formula; symmetry; system; method; remark; electron affinity [eV]; observed
ordered Ge0.5Si0.5O2 (110) surface; I4_1md, tetragonal; 6.5 Å film; GGA-PBE; -; 5.45; -
PbS2Sn; -; 2D form; PW91; doubtful; 2.53; -
CdO; F-43m; (110) surface, 7.2 Å film; PBE+D3; -; 5.08; -
ordered NbAs0.5P0.5 (010) surface; Imm2, orthorhombic; 3.4 Å film; GGA-PBE; -; 4.79; -
O8Te3Zn2 (001) surface; C2/c, monoclinic; 11.5 Å film; HSE06@PBE; -; 2.22; -
ordered Sn0.5Ge0.5O2 (100) surface; P-42_1m, tetragonal; 6.9 Å film; PBE0@PBE; -; 5.61; -
ordered Sn0.5Si0.5O2 (110) surface; C222_1, orthorhombic; 5.1 Å film; GGA-PBE; -; 5.84; -
Si-I (001) surface; -; 16.3 Å film, hydrogen-capped; GGA-PBE; -; 3.96; -
AgInI4; P2/m; sheet, 2 layers; r2SCAN+rVV10; -; 4.98; -
Li2TeO3; C2/c; sheet, 1 layer; PBE+D3(BJ); -; 1.53; -
monoclinic NaNiO2 (100) surface; -; 10.0 Å film; GGA-PBEsol; -; 5.03; -
4H-CSi (10-10) surface; -; 8.0 Å film, hydrogen-capped; r²SCAN; -; 2.05; -
Sc4Se3Te3; -; neutral Se vacancy (6-fold site) in a sheet, 20-atom cell; GGA-PBE; -; 4.68; -
AsAuP2Se7; C2, monoclinic; 2D form, 2 layers; DFT-LDA; doubtful; 4.61; -
C2SbV; R3m, rhombohedral; 2D form, 2 layers; DFT-LDA; doubtful; 5.85; -
B1 MgO (001) surface; -; 4.2 Å film; r²SCAN; -; 1.50; MgO (Fm-3m): electron affinity = 1 eV
ordered GaP0.4As0.6 (11-20) surface; R3m, rhombohedral; 7.9 Å film; r²SCAN; -; 3.99; -
BiSbSeTe2; -; neutral vacant Te site (Va_Te) (site 3 of 4) in a sheet, 20-atom cell; GGA-PBEsol; doubtful; 4.43; -
InTe; -; 2D form; MS2; -; 3.85; -
CdSeTeZn (11-20) surface; R3m, rhombohedral; 6.6 Å film; r²SCAN; -; 3.80; -
CaCl12Mg4Zn; -; 2D form; r²SCAN; -; 2.87; -
beta-Ga2O3 (001) surface; -; 11.2 Å film; rev-vdW-DF2; -; 5.77; Ga2O3 (C2/m): electron affinity = 4 eV (approximate)
FLi (001) surface; Fm-3m, cubic; 9.8 Å film; GGA-PBE; -; 0.76; FLi (Fm-3m): electron affinity = 1 eV (nanostructure, 15 nm nanocrystalline film on Si(001), not epitaxial, (e)
ordered Ba0.2Sr0.8O (010) surface; Immm, orthorhombic; 5.2 Å film; GGA-PBEsol; -; 1.22; -
AlInO3; R3c; (11-20) surface, 10.4 Å film; HSE06@PBE; -; 4.65; -
LiInS2; R3m; (11-20) surface, 5.6 Å film; HSE06@PBE; -; 3.38; -
corundum-type In2O3 (0001) surface; R-3c, rhombohedral; 12.3 Å film; HSE06@PBE; -; 4.84; In2O3 (Ia-3): electron affinity = 4.5 eV
ordered Hg0.5Zn0.5Se (11-20) surface; P3m1, trigonal; 6.2 Å film; GGA-PBEsol; -; 4.22; -
zinc blende AlN (110) surface; -; 9.3 Å film; DFT-LDA; -; 3.13; AlN (wurtzite, P63mc): electron affinity = 1.9 eV (298 K)
cubic NSc (001) surface; -; 9.0 Å film; rev-vdW-DF2; -; 3.75; -
corundum-type In2S3 (10-11) surface; -; 11.0 Å film; GGA-PBE; -; 5.30; -
chalcopyrite AgInTe2 (110) surface; -; 6.8 Å film; GGA-PBEsol; -; 4.42; -